Simulation summary

When FeCuSb (space group P4/nmm, tetragonal) is calculated with r²SCAN, the vibrational contribution to the free energy at 50 K is 27 meV atom⁻¹, the vibrational contribution to the free energy at 100 K is 22 meV atom⁻¹, the vibrational contribution to the free energy at 200 K is 2 meV atom⁻¹, the vibrational contribution to the free energy at 298 K is -31 meV atom⁻¹, the vibrational contribution to the free energy at 600 K is -173 meV atom⁻¹ and the vibrational contribution to the free energy at 1000 K is -421 meV atom⁻¹.
We ran r2SCAN+rVV10 on IrTe₆I₃ (space group R3̄c, rhombohedral) and found that its vibrational contribution to the free energy at 50 K is 17 meV atom⁻¹, its vibrational contribution to the free energy at 100 K is 9 meV atom⁻¹, its vibrational contribution to the free energy at 200 K is -22 meV atom⁻¹, its vibrational contribution to the free energy at 298 K is -64 meV atom⁻¹, its vibrational contribution to the free energy at 600 K is -239 meV atom⁻¹ and its vibrational contribution to the free energy at 1000 K is -532 meV atom⁻¹.
We ran r2SCAN+rVV10 on AgCuHgGeSe₄ (space group I4̄, tetragonal) and found that its vibrational contribution to the free energy at 50 K is 23 meV atom⁻¹, its vibrational contribution to the free energy at 100 K is 15 meV atom⁻¹, its vibrational contribution to the free energy at 200 K is -13 meV atom⁻¹, its vibrational contribution to the free energy at 298 K is -52 meV atom⁻¹, its vibrational contribution to the free energy at 600 K is -215 meV atom⁻¹ and its vibrational contribution to the free energy at 1000 K is -491 meV atom⁻¹.
When K2NiF4-type Ba₂ZrO₄ is calculated with r²SCAN, the vibrational contribution to the free energy at 50 K is 46 meV atom⁻¹, the vibrational contribution to the free energy at 100 K is 43 meV atom⁻¹, the vibrational contribution to the free energy at 200 K is 28 meV atom⁻¹, the vibrational contribution to the free energy at 298 K is 3 meV atom⁻¹, the vibrational contribution to the free energy at 600 K is -112 meV atom⁻¹ and the vibrational contribution to the free energy at 1000 K is -322 meV atom⁻¹.